First-principles data

1. zinc-blende MgTe: r2SCAN+rVV10 enthalpy of formation -1.03 eV/atom [experiment: MgTe (wurtzite (B4), P63mc): formation enthalpy = -208 kJ/mol (298 K)]